Computed values

Mo<sub>4</sub>W<sub>5</sub> [P-3m1] (+4.5% shear strain between [1-100] and [0001]) was studied in TM (remark: doubtful), where its E<sub>strained</sub> − E<sub>unstrained</sub> equals 15.51 meV per atom.

CdGa2O4 [P-42m] (+2.4% biaxial strain in the (001) plane) was studied in GFN1-xTB (tight binding), where its E<sub>strained</sub> − E<sub>unstrained</sub> equals 5.034 meV per atom and its average in-plane stress (σ<sub>xx</sub> + σ<sub>yy</sub>)/2 (tensile > 0) equals 2.232 GPa.

rutile SnO2 [P42/mnm] (-3% biaxial strain in the (110) plane, other dimensions held) was studied in PBEsol, where its E<sub>strained</sub> − E<sub>unstrained</sub> equals 41.77 meV per atom and its average in-plane stress (σ<sub>xx</sub> + σ<sub>yy</sub>)/2 (tensile > 0) equals -19.21 GPa.

Ga<sub>2</sub>AlNP<sub>2</sub> [Imm2] (-2% biaxial strain in the (001) plane) was studied in N12, where its E<sub>strained</sub> − E<sub>unstrained</sub> equals 7.308 meV per atom and its average in-plane stress (σ<sub>xx</sub> + σ<sub>yy</sub>)/2 (tensile > 0) equals -3.596 GPa.

Within PET-OMat-S (machine-learned potential), Cu2ZnSnS4 [I-42m] (+2.25% uniaxial strain along [100]) is found to have an E<sub>strained</sub> − E<sub>unstrained</sub> of 1.600 meV per atom and an applied uniaxial stress (σ > 0 for tension) of 1.135 GPa.

InAl<sub>5</sub>As<sub>3</sub>Sb<sub>3</sub> [P3m1] (-0.5% biaxial strain in the (11-20) plane) was studied in PBEsol, where its E<sub>strained</sub> − E<sub>unstrained</sub> equals 0.500 meV per atom and its average in-plane stress (σ<sub>xx</sub> + σ<sub>yy</sub>)/2 (tensile > 0) equals -0.599 GPa.

rhombohedral LaAlO3 [R-3c] (-1.2% uniaxial strain along [1-100]) was studied in r2SCAN, where its E<sub>strained</sub> − E<sub>unstrained</sub> equals 1.016 meV per atom and its applied uniaxial stress (σ > 0 for tension) equals -3.263 GPa.

Within rVV10, YHBr2 [P63/mmc] (+2.4% biaxial strain in the (0001) plane, other dimensions held) is found to have an E<sub>strained</sub> − E<sub>unstrained</sub> of 9.213 meV per atom and an average in-plane stress (σ<sub>xx</sub> + σ<sub>yy</sub>)/2 (tensile > 0) of 2.604 GPa.

AgInSn<sub>2</sub> [P4/mmm] (+6.75% shear strain between [100] and [001]) was studied in PET-OMat-S (machine-learned potential), where its E<sub>strained</sub> − E<sub>unstrained</sub> equals 7.004 meV per atom and its stress in shear equals 1.184 GPa.

fergusonite LaNbO4 [C2/c] (-0.8% uniaxial strain along [001]) was studied in PBEsol, where its E<sub>strained</sub> − E<sub>unstrained</sub> equals 0.409 meV per atom and its applied uniaxial stress (σ > 0 for tension) equals -1.209 GPa.

Within PET-OMat-S (machine-learned potential), ordered PbS<sub>0.8</sub>Te<sub>0.2</sub> [R-3m] (-1% biaxial strain in the (11-20) plane) is found to have an E<sub>strained</sub> − E<sub>unstrained</sub> of 1.458 meV per atom and an average in-plane stress (σ<sub>xx</sub> + σ<sub>yy</sub>)/2 (tensile > 0) of -0.846 GPa.

thortveitite-type Sc<sub>2</sub>Si<sub>2</sub>O<sub>7</sub> (-3% biaxial strain in the (100) plane) was studied in PET-OMat-S (machine-learned potential), where its E<sub>strained</sub> − E<sub>unstrained</sub> equals 16.36 meV per atom and its average in-plane stress (σ<sub>xx</sub> + σ<sub>yy</sub>)/2 (tensile > 0) equals -7.420 GPa.

Within PET-OMat-S (machine-learned potential), CsCaP [P4/nmm] (-0.5% biaxial strain in the (001) plane) is found to have an E<sub>strained</sub> − E<sub>unstrained</sub> of 0.250 meV per atom and an average in-plane stress (σ<sub>xx</sub> + σ<sub>yy</sub>)/2 (tensile > 0) of -0.224 GPa.

ramsdellite TiO<sub>2</sub> [Pnma] (+2.4% biaxial strain in the (100) plane) was studied in PET-OMAD-S (machine-learned potential), where its E<sub>strained</sub> − E<sub>unstrained</sub> equals 8.382 meV per atom and its average in-plane stress (σ<sub>xx</sub> + σ<sub>yy</sub>)/2 (tensile > 0) equals 4.765 GPa.

Within PET-OMAD-S (machine-learned potential), ordered Sn<sub>0.5</sub>Ge<sub>0.25</sub>Si<sub>0.25</sub> [P3m1] (+1.5% biaxial strain in the (11-20) plane, other dimensions held) is found to have an E<sub>strained</sub> − E<sub>unstrained</sub> of 4.515 meV per atom and an average in-plane stress (σ<sub>xx</sub> + σ<sub>yy</sub>)/2 (tensile > 0) of 1.700 GPa.

SnGe3S2Se2 [R3m] (-1% biaxial strain in the (0001) plane) was studied in r2SCAN (remark: doubtful: it relaxed to a cell whose proportions differ from the given one's by over 8%), where its E<sub>strained</sub> − E<sub>unstrained</sub> equals 0.732 meV per atom and its average in-plane stress (σ<sub>xx</sub> + σ<sub>yy</sub>)/2 (tensile > 0) equals -0.453 GPa.

Within MS-B86bl, anatase-type ZrO2 [I41/amd] (+1.2% biaxial strain in the (110) plane) is found to have an E<sub>strained</sub> − E<sub>unstrained</sub> of 2.062 meV per atom and an average in-plane stress (σ<sub>xx</sub> + σ<sub>yy</sub>)/2 (tensile > 0) of 2.057 GPa.

RbCd<sub>4</sub>P<sub>2</sub>As [R-3m] (+0.5% biaxial strain in the (0001) plane) was studied in PBEsol, where its E<sub>strained</sub> − E<sub>unstrained</sub> equals 0.423 meV per atom and its average in-plane stress (σ<sub>xx</sub> + σ<sub>yy</sub>)/2 (tensile > 0) equals 0.533 GPa.

Within GAM, In3AlAs2Sb2 [P3m1] (-2% uniaxial strain along [0001]) is found to have an E<sub>strained</sub> − E<sub>unstrained</sub> of 3.323 meV per atom and an applied uniaxial stress (σ > 0 for tension) of -1.597 GPa.

Within r2SCAN, MgCd<sub>4</sub>S<sub>2</sub>Se<sub>3</sub> [R3m] (-1.5% uniaxial strain along [0001]) is found to have an E<sub>strained</sub> − E<sub>unstrained</sub> of 1.216 meV per atom and an applied uniaxial stress (σ > 0 for tension) of -0.956 GPa.

Al<sub>3</sub>P<sub>2</sub>As [Imm2] (+1.5% biaxial strain in the (100) plane, other dimensions held) was studied in optB88-vdW, where its E<sub>strained</sub> − E<sub>unstrained</sub> equals 5.591 meV per atom and its average in-plane stress (σ<sub>xx</sub> + σ<sub>yy</sub>)/2 (tensile > 0) equals 2.700 GPa.

Pb<sub>3</sub>SnS<sub>4</sub> [C2/m] (+0.75% biaxial strain in the (001) plane) was studied in SevenNet-l3i5 (machine-learned potential), where its E<sub>strained</sub> − E<sub>unstrained</sub> equals 0.816 meV per atom and its average in-plane stress (σ<sub>xx</sub> + σ<sub>yy</sub>)/2 (tensile > 0) equals 0.655 GPa.

Within LDA, HfSn3SSe7 [P3m1] (-2.4% biaxial strain in the (0001) plane) is found to have an E<sub>strained</sub> − E<sub>unstrained</sub> of 12.68 meV per atom and an average in-plane stress (σ<sub>xx</sub> + σ<sub>yy</sub>)/2 (tensile > 0) of -3.547 GPa.

L12 NbRu3 [Pm-3m] (+1% uniaxial strain along [001]) was studied in PET-OMAD-S (machine-learned potential), where its E<sub>strained</sub> − E<sub>unstrained</sub> equals 0.922 meV per atom and its applied uniaxial stress (σ > 0 for tension) equals 2.060 GPa.